First-principles data

Cs2KI3 (P-3m1), (10-10) surface, 13.6 Å film; EV93; conduction band minimum below the vacuum level 2.02 eV
ordered WSe1.5Te0.5 (Pm), 2D form, 1-layer; r²SCAN+rVV10 (remark: doubtful); conduction band minimum below the vacuum level 5.15 eV
NiGeO3 (R-3), (11-20) surface, 4.9 Å film; r²SCAN; conduction band minimum below the vacuum level 5.43 eV
Na3TaS4 (100) surface (I-42m), 6.2 Å thin film; HISS; conduction band minimum below the vacuum level 2.37 eV
ordered Hf0.75Zr0.25S2, 2D form; GGA-PBEsol; conduction band minimum below the vacuum level 5.28 eV
TlMnAsI6 (11-20) surface (P312), 7.3 Å thin film; GGA-PBEsol; conduction band minimum below the vacuum level 4.11 eV
CaMgGe (100) surface (Pnma), 14.8 Å thin film; optB86b-vdW; conduction band minimum below the vacuum level 2.31 eV
SnZnSSe (P3m1), 2D form, 3L; TASK (remark: doubtful); conduction band minimum below the vacuum level 3.32 eV